Computed values

When RuSe₂ (100)/AlInP₂ (100) [zincblende (110)] is calculated with r2SCAN+rVV10 with HSE06 band edges, the valence offset (film less substrate) is -0.215 eV and the conduction offset (film less substrate) is -1.18 eV.

When a film of TaMoN (001) on TaN (10-10) [P-6m2] is calculated with r2SCAN+rVV10, the work of separation is 1.55 J/m², the shortest distance across is 2.42 Å and the contact potential is -2.73 eV.

We ran r2SCAN+rVV10 on a film of V₂AlC (0001) on AgCoO₂ (0001) and found that its shortest distance across is 2.70 Å and its interface dipole is 0.993 eV.

When an YSi/InGaP₂ (001) Schottky contact is calculated with r2SCAN with HSE06 band edges (remark: this method failed a lab check: a barrier's change between two contacts on one III–V crystal; this method failed a lab check: a barrier's change between two nitrides or other such compounds on Si or Ge), the electron barrier is 0.570 eV and the hole barrier is 1.16 eV.

We ran r2SCAN+rVV10 on a film of BiGaO₃ (100) on rhombohedral Al₂O₃ (01-12) and found that its work of separation is 2.09 J/m², its shortest distance across is 1.81 Å and its interface dipole is -1.89 eV.

We ran r2SCAN+rVV10 on Fm-3m TiN(100) on Cc Cu2SnS3(010) and found that its shortest distance across is 2.49 Å and its interface dipole is -2.17 eV.

When a film of Au (100) on CuGaO₂ (01-12) is calculated with r2SCAN+rVV10, the shortest distance across is 2.72 Å and the interface dipole is 0.448 eV.

We ran r2SCAN+rVV10 with HSE06 band edges on a vertical YOI/Mo₀.₂₅W₀.₇₅Te₂ heterostructure of monolayers (remark: this method failed a lab check: barrier for holes) and found that its hole barrier from the lower sheet into the upper is 2.06 eV.

When a film of Ta₃B₂ (111) on CuBS₂ (110) is calculated with r2SCAN+rVV10 (remark: this method failed a lab check: work of separation), the work of separation is 2.28 J/m².

We ran r2SCAN on NaCaSi₂ [#63] and found that its density is 2.06 g/cm³, its energy above competing phases is 14 meV/atom, its cohesive energy is 3.45 eV/atom and its states at Fermi level is 0.22 per eV per atom.

We ran HSE06 with r2SCAN's spin-orbit shift on a vertical PtSeS/Mo₀.₇₅W₀.₂₅Se₂ heterostructure of monolayers and found that its theoretical lower sheet's gap is 1.78 eV and its theoretical upper sheet's gap is 2.11 eV.

We ran r2SCAN+rVV10 on P63/mmc ZrNi3(10-11) on R-3m B6As(01-12) and found that its shortest distance across is 2.01 Å and its interface dipole is 0.00386 eV.

When a film of Sn (110) on La₂Hf₂O₇ (110) is calculated with r2SCAN+rVV10 (remark: this method failed a lab check: work of separation), the work of separation is 0.688 J/m².

When ZnAl₂O₄ (100)/SiGe (110), fit 2 is calculated with r2SCAN+rVV10 with HSE06 band edges, the valence offset (film less substrate) is -5.21 eV and the conduction offset (film less substrate) is -0.183 eV.

We ran r2SCAN+rVV10 with HSE06 band edges on Ti₃AlN (100)/ZnSb₂O₆ (100) (remark: this method failed a lab check: a barrier's change between two metals on one substrate) and found that its electron barrier is -0.653 eV and its hole barrier is 3.47 eV.

We ran r2SCAN+rVV10 on a film of ZnGa₂O₄ (110) on ScNiSb (110) and found that its work of separation is 2.02 J/m², its shortest distance across is 1.92 Å and its interface dipole is 0.912 eV.